First-principles data

rock-salt GaN / vdW-DF2 / shear modulus (VRH average) 108.0 GPa / Hill-averaged Young's modulus 257.7 GPa / C11 215.4 GPa / C12 102.1 GPa / C44 166.1 GPa / ν_VRH 0.193 [measured: GaN (P63mc): Young's modulus 308 GPa (single crystal), Poisson's ratio 0.23 (biaxial strain, survey of literature data, x-ray lattice strain); GaN (wurtzite, P63mc): shear modulus 121 GPa (single crystal, indentation)]